Calculated properties

[PBEsol] TlGaTe2 (thallium gallium telluride) (I4/mcm): bulk modulus = 29 GPa
[SevenNet-0 (machine-learned potential)] RuAl2B2 (ruthenium aluminum boride) (P4/mbm): shear modulus (Hill average) = 90.08 GPa, Young's modulus (Hill average) = 237.8 GPa, elastic constant C11 = 373.6 GPa, elastic constant C12 = 199.6 GPa, elastic constant C13 = 139.9 GPa, elastic constant C33 = 301.8 GPa
[GAM] FeBiO (R-3m) (remark: doubtful): spin polarisation near the Fermi level = -65.53 %
[r2SCAN] La2FeIr4Si3 (lanthanum iron iridium silicide) (P-4m2) (remark: not the ground state; without LO-TO splitting): top optical phonon = 419 cm⁻¹
[r2SCAN] Y3PSb2 (P-3m1), -0.75% (0001) biaxial strain: volume = 27.1 Å³ per atom
[PBEsol] CrHfF6 (I4/mmm) (remark: doubtful): mean electron mass = 1.40 electron masses
[HSE06+D3(BJ)] WMo2S4Se2 (P3m1) (remark: doubtful: it includes the strain energy of another functional's geometry): energy of formation = -0.88 eV per atom
[r2SCAN+D3(BJ)] NbSn2S6 (niobium tin sulfide) (C2/m): volume = 22.2 Å³ per atom
[PET-OMat-S (machine-learned potential)] Au4Sn3Sb (gold tin antimonide) (I4/mmm): elastic constant C11 = 109.1 GPa, elastic constant C12 = 26.07 GPa, elastic constant C13 = 26.30 GPa, elastic constant C33 = 109.7 GPa, elastic constant C44 = -5.56 GPa
[HSE06] MgPb2Sn2Se5 (magnesium lead tin selenide) (R3m), in the unit cell of MgPb2Sn2S5: calculated band gap = 0.00 eV
[HSE06+BSE] BiNbO4 (bismuth niobate) (C2/c): reflectance at 589 nm = 20.23 %, refractive index at 589 nm = 2.635
[MGGAC] ZnCuMo2O8 (zinc copper molybdenum oxide) (P-1), under 16 GPa pressure: largest spin moment on one atom = 0.696 μB
[PBEsol] Y2S2Se (Immm), in the unit cell of Bi2S2Se: mean electron mass = 0.46 electron masses
[r2SCAN] BaCu2Se2 (Pnma), +3% biaxial strain in the (001) plane: median energy of the optical transitions = 4.218 eV, energy relative to the unstrained cell = 12.08 meV/atom, mean in-plane stress, positive in tension = 2.819 GPa
[BLYP] Mg-Au-Ga compound Mg4Au3Ga (R-3m): volume = 19.0 Å³ per atom
[r2SCAN] Co2B (Pnma): net moment = 0.70 μB per atom [measured: Co2B (I4/mcm): saturation moment per atom = 0.507 μB (printed per 3d atom)]